| formula | symmetry | system | method | remark | result |
|---|---|---|---|---|---|
| silicon (001) (clean, 2x1 reconstruction) | - | band of the wag of GeH2 bonded to Ge (one mode per cell) at the reacting site after the step Ge2H6(g) → Ge2H5* + H* (at neighbouring atoms of two dimers in one row (bare Si and bare Si)), lateral cell size 2.4 nm² | rev-vdW-DF2 | the product may have lower forms | harmonic vibrational wavenumber ν̃ 473 cm^-1 |
| rutile SnO2 | P42/mnm | In on Sn's site next to interstitial H, charge 0, C1 symmetry, local vibrational mode: the 3rd highest of 3, a bend or wag of H across its bond to O | PBEsol at r2SCAN's lattice | may lie within the host's longitudinal optical band | ω_harm 824 cm^-1 |
| 4H-SiC | - | pair made of Mg at the Si position and a H interstitial defect, 4H polytype, charge -1, Cs symmetry, local vibrational mode: the 3rd highest of 3, a bend or wag of H across its bond to C, in a phonon gap | RPBE at r2SCAN's lattice | its lab check passed, but had no case like this | ω_harm 702 cm^-1 |
| low-cristobalite SiO2(101) (single-silanol coverage: 4.9 nm⁻²) | - | band of the Mo-O stretch of O bonded to Mo and Si (mixed with the Si-O stretch of O bonded to Mo and Si; one mode per cell) at the reacting site after the step O-MoCl4* + H2O + H2O → O-MoCl3(OH)* + HCl + H2O (earlier: MoCl5 binds at O-H and loses Cl as HCl), lateral cell size 1.6 nm² | GGA-PBEsol | such values missed their lab check in r2SCAN+rVV10; the product may have lower forms | harmonic vibrational wavenumber ν̃ 971 cm^-1 |
| gaseous WOF2 | - | name: difluorooxotungsten | ωB97X-D3(BJ) | - | mode 1 harmonic frequency (6 modes sorted low to high) 135 cm^-1; mode 2 harmonic frequency (6 modes sorted low to high) 176 cm^-1; mode 3 harmonic frequency (6 modes sorted low to high) 274 cm^-1; mode 4 harmonic frequency (6 modes sorted low to high) 710 cm^-1; mode 5 harmonic frequency (6 modes sorted low to high) 730 cm^-1; mode 6 harmonic frequency (6 modes sorted low to high) 1111 cm^-1 |
| (0001)-oriented α-Al2O3 with a hydroxylated surface (15.3 bridging OH sites/nm²) | - | gain peak (mostly the O-H stretch of hydrogen-bonded OH bonded to two Al and Hf; the lower in wavenumber of 2 such) in the infrared difference spectrum (after less before, reacting groups only, field normal to the surface, 20 cm-1 line width) of the step O-HfCl3* + H2O → O-HfCl2(OH)* + HCl (earlier: HfCl4 binds at O-H and loses Cl as HCl), lateral cell size 1.4 nm² | r2SCAN+rVV10 | such values missed their lab check in r2SCAN+rVV10; the product may have lower forms | harmonic vibrational wavenumber ν̃ 3383 cm^-1 |
| GaN(0001), with NH2 on three in four of the top Ga atoms and NH3 on the rest | - | band of the N-H stretch of hydrogen-bonded NH3 bonded to Ga (the 2nd highest in wavenumber of 3 such; 3 modes per cell), 1.0 nm² cell | r2SCAN+rVV10 | the slab has an unscreened polarization field | intensity-weighted band center in the harmonic approximation 3138 cm^-1; vibrational wavenumber in the harmonic approximation with hydrogen exchanged for deuterium 2314 cm^-1 |
| saturated AlN(10-10) with one Al–NH2 bond per topmost Al and one N–H bond per topmost N | - | gain peak (mostly the C-H stretch of CH2 bonded to C and N; the lower in wavenumber of 2 such) in the infrared difference spectrum (after less before, reacting groups only, field normal to the surface, 20 cm-1 line width) of the step N-H* + Hf(NEtMe)4 → N-Hf(NEtMe)3* + HNEtMe, lateral cell size 0.9 nm² | r2SCAN+rVV10 | noisy force constants; the product may have lower forms | harmonic vibrational wavenumber ν̃ 2907 cm^-1 |
| monoclinic HfO2 | P21/c | interstitial N, charge 0, at a 3-fold site of O, C1 symmetry, local vibrational mode: the only one, mainly a stretch of O-N | RPBE at r2SCAN's lattice | its lab check passed, but had no case like this | ω_harm 967 cm^-1 |
| monoclinic Ga2O3 | - | pair made of C at the O position and a Ga interstitial, charge +1, at a 3-fold site of O and a 4-fold site of Ga, C1 but nearly Cs symmetry, local vibrational mode: the only one | r2SCAN meta-GGA | its lab check passed, but had no case like this | ω_harm 936 cm^-1; harmonic frequency with ¹³C substituted for ¹²C at the defect C atom 904 cm^-1 |
| zircon-type HfSiO4 | - | pair made of Al at the Si position and a H interstitial defect, charge 0, C1 symmetry, local vibrational mode: the 3rd highest of 4, a bend or wag of H across its bond to O, in a phonon gap | RPBE at r2SCAN's lattice | its lab check passed, but had no case like this | ω_harm 786 cm^-1 |
| gaseous InBr3 | - | name: indium tribromide | ωB97X-D3(BJ) | - | mode 1 harmonic frequency (6 modes sorted low to high) 63 cm^-1; mode 2 harmonic frequency (6 modes sorted low to high) 64 cm^-1; mode 3 harmonic frequency (6 modes sorted low to high) 82 cm^-1; mode 4 harmonic frequency (6 modes sorted low to high) 227 cm^-1; mode 5 harmonic frequency (6 modes sorted low to high) 304 cm^-1; mode 6 harmonic frequency (6 modes sorted low to high) 304 cm^-1 |
| NH2/NH-terminated β-Si3N4(0001) (6.0 NH2 nm⁻², 6.0 NH nm⁻²) | - | band of the antisymmetric Mo-F stretch of F bonded to Mo (mixed with the wag of NH2 bonded to Si; motion of the slab's own bonds; 5 modes per cell) at the reacting site before the step N-MoF5* + N2H4 → N-MoF4(NHNH2)* + HF (earlier: MoF6 binds at N-H and loses F as HF; one surface proton had also moved), lateral cell size 1.5 nm² | rev-vdW-DF2 | such values missed their lab check in r2SCAN+rVV10; less sure, as it couples to atoms that were held | intensity-weighted band center in the harmonic approximation 533 cm^-1 |
| InGaZnO4 | P2/m | pair made of Si at the Ga position and a missing In atom, Ga and Zn ordered in rows, charge -2, C1 symmetry, local vibrational mode: the highest of 4, mainly a stretch of O-Si | HSE06 at r2SCAN's lattice | its lab check passed, but had no case like this | ω_harm 925 cm^-1 |
| Ge(100)-(2×1), with one OH and one H on each dimer, and every OH on the same side of the row | - | band of the symmetric C-H stretch of CH3 bonded to Si (3 modes per cell) at the reacting site after the step O-H* + SiMe3(NMe2) → O-SiMe3* + HNMe2, 1.3 nm² cell | r2SCAN+rVV10 | the product may have lower forms | intensity-weighted band center in the harmonic approximation 3011 cm^-1; anharmonic wavenumber estimated from a Morse potential 2883 cm^-1; vibrational wavenumber in the harmonic approximation with hydrogen exchanged for deuterium 2163 cm^-1 |
| H-covered In0.5Ga0.5P(001)-2×2 | - | band of the P-P stretch of PH2 bonded to P (mixed with the motion of the slab's own bonds; one mode per cell) at the reacting site after the step PH3(g) + H* → PH2* + H2(g) (at a surface P atom; with one H on each dimer), lateral cell size 1.3 nm² | rev-vdW-DF2 | the product may have lower forms | harmonic vibrational wavenumber ν̃ 446 cm^-1 |
| ordered Hf0.5Zr0.5O2 | Pc | pair made of Si at the Hf position and a H interstitial defect, polar orthorhombic phase, Hf and Zr in alternate (001) planes, charge +1, C1 symmetry, local vibrational mode: the 2nd highest of 2, a bend or wag of H across its bond to O | PBEsol at r2SCAN's lattice | the structure may be metastable in r2SCAN | ω_harm 1189 cm^-1 |
| a-Si2N2O with 1.7 NH2, 3.4 OH and 3.4 NH surface sites per nm² | - | band of the N-H stretch of hydrogen-bonded NH bonded to two Si (mixed with the O-H stretch of hydrogen-bonded OH bonded to Si; the higher in wavenumber of 2 such; one mode per cell), lateral cell size 1.2 nm² | GGA-PBEsol | such values missed their lab check in r2SCAN+rVV10; one small patch, and a learned potential made the glass | harmonic vibrational wavenumber ν̃ 3460 cm^-1 |
| pristine Ru(0001) | - | band of the in-plane vibration of H bonded to three Ru (the lower in wavenumber of 2 such; one mode per cell) at the reacting site after the step NH3 → NH2* + H* (NH3 dissociates at a bond to H), lateral cell size 1.0 nm² | GGA-PBEsol | such values missed their lab check in r2SCAN+rVV10; the product may have lower forms | harmonic vibrational wavenumber ν̃ 828 cm^-1 |
| gaseous TaH2F⁺ | - | doublet, cation of: fluorodihydridotantalum | ωB97X-D3(BJ) | - | mode 1 harmonic frequency (6 modes sorted low to high) 445 cm^-1; mode 2 harmonic frequency (6 modes sorted low to high) 511 cm^-1; mode 3 harmonic frequency (6 modes sorted low to high) 705 cm^-1; mode 4 harmonic frequency (6 modes sorted low to high) 819 cm^-1; mode 5 harmonic frequency (6 modes sorted low to high) 2030 cm^-1; mode 6 harmonic frequency (6 modes sorted low to high) 2040 cm^-1 |
| hydroxylated wurtzite ZnO(10-10), with 3.0 terminal OH, 3.0 bridging OH and 3.0 H2O per nm² | - | band of the bend of OH bonded to Zn (mixed with the torsion of OH2 bonded to Zn; 4 modes per cell), 1.3 nm² cell | rev-vdW-DF2 | such values missed their lab check in r2SCAN+rVV10 | intensity-weighted band center in the harmonic approximation 708 cm^-1 |
| zinc-blende Si0.5Ge0.5 | - | pair made of P at the Si position and a H interstitial defect, an ordered alloy, charge 0, C3v symmetry, local vibrational mode: the highest of 2, mainly a stretch of P-H | r2SCAN meta-GGA | may depend on the cell's size and k-points; rough, as the stretch pulls hard on its neighbours | ω_harm 1775 cm^-1; harmonic vibrational frequency of the deuterated defect (H → D) 1269 cm^-1 |
| hexagonal La2O3 | - | pair made of Ge at the La position and N at the O position, charge +2, at a 4-fold site of O, C1 symmetry, local vibrational mode: the highest of 3 found about its light atoms, an asymmetric O-N-Ge stretch | r2SCAN meta-GGA | its lab check passed, but had no case like this; further local modes may be missing | ω_harm 793 cm^-1; harmonic wavenumber after ¹⁴N → ¹⁵N isotopic substitution at the defect N atom 776 cm^-1; harmonic vibrational frequency with ¹⁸O substituted for ¹⁶O at an O site 1.51 Å from the defect N atom 779 cm^-1 |